Computed values

According to LAK, the neutral point defect O$_{i}$ in cristobalite-type boron phosphate (I$\bar{4}$, tetragonal) (48-atom cell, from the pure elements) (remark: doubtful: it includes the strain energy of another functional's geometry) has an E$_{form}$ of 2.87 eV. According to SevenNet-0 (machine-learned potential), the neutral point defect Cr$_{Nb}$ (site 2 of 2) in chromium niobium sulfide CrNb$_{3}$S$_{6}$ (P6$_{3}$22, hexagonal) (40-atom cell, from the pure elements) has an E$_{form}$ of 2.05 eV.